DFT results

## Ir(111)-(2×2) with 0.25 ML of O in fcc sites, F atom (bonded to Ir of the surface) of reacted hexafluorobutadiene (split into F (on Ir) and C4F5 (on Ir and O)), surface concentration Γ = 0.98 nm⁻²
r²SCAN+rVV10 results
remark: other products may be lower
adsorbate–substrate bond distance d(F–Ir): 1.96 angstrom
height above the topmost non-hydrogen atom of the adsorbate-free surface: 0.7 angstrom